Simulation summary

Q: What does SevenNet-l3i5+D3(BJ) (machine-learned potential) give for ordered Cd₀.₆Hg₀.₄S (space group R3m, #160) (-1% [0001] uniaxial strain)?
A: The min. optical phonon freq. at Γ (imag. as negative) is 18.72 1/cm.

Task: estimate the DFT (r2SCAN) result for Mg2SiO4 (space group P-3m1) (+0.5% biaxial strain in the (0001) plane).
Answer: strain energy 0.257 meV/atom and mean in-plane stress σ∥ (positive = tensile) 1.227 GPa

Task: estimate the DFT (r2SCAN) result for Cs₂Rb₂Li₂BiSb (space group Pm, #6) (remark: doubtful).
Answer: static dielectric constant 11.2

Task: estimate the revTPSS result for CaLa2PtN (space group P4/mmm).
Answer: near-Fermi-level density of states (DOS, window half-width ≈ 0.2 eV) 0.879 states/eV per atom